DFT results

* NaMgAl(SO4)3 (space group R3c): r²SCAN 3p orbital population per Al atom (occupied states) 0.8, band center ε_3p − E_VBM of occupied Al states -7.08 eV, 3p orbital population per S atom (occupied states) 1.2, band center ε_3p − E_VBM of occupied S states -6.52 eV, 2p orbital population per O atom (occupied states) 5.0, band center ε_2p − E_VBM of occupied O states -3.18 eV
* AuZn2Ga (space group P21/m): r²SCAN real permittivity ε′ at 633 nm -14, ε2 at 633 nm 27
* CuGaAl (space group F-43m): r²SCAN 3p orbital population per Al atom (occupied states) 2.1, occupied Al 3p band center relative to the Fermi level -3.98 eV
* MoN (space group P63/mmc): r²SCAN electronic density of states at the Fermi level N(EF) 0.34 per eV per atom
* SrPtSn2 (space group P21/m): r²SCAN Im ε_inter at ħω = 3 eV 10, Im ε_inter at ħω = 5 eV 6.0
* hexagonal perovskite Ba5Nb4O15: r2SCAN shifted to the HSE06 gap refractive index in the long-wavelength limit 2.13, electronic dielectric constant 4.54, real part of the complex refractive index at 589 nm 2.19, long-wavelength Δn 0.098, birefringence at 589 nm 0.107, Abbe value 28
* C12H16N4NiO4S (space group C2/c): r2SCAN+rVV10 electric field gradient (EFG) Vzz at nickel nuclei -4.46 ×10²¹ V/m², Ni quadrupolar asymmetry parameter ηQ 0.95, abs(CQ) for Ni 17.5 MHz, Ni NQR frequency ν_NQR (highest line) 9.96 MHz, electric field gradient (EFG) Vzz at sulfur nuclei 0.65 ×10²¹ V/m², S quadrupolar asymmetry parameter ηQ 0.67
* Sc2HfNi4Ge2Si2 (space group Immm): r²SCAN theoretical Eg^SOC 0.00 eV